Computed values

We ran ωB97X-D3(BJ) on gaseous MgH(NEt2)⁻ (doublet, anion of: (diethylamido)hydridomagnesium) (remark: the ion is at best metastable) and found that its Mg-H distance (center to ligand) is 1.787 Å, its Mg-N distance is 1.977 Å and its H-Mg-N angle is 118 degrees.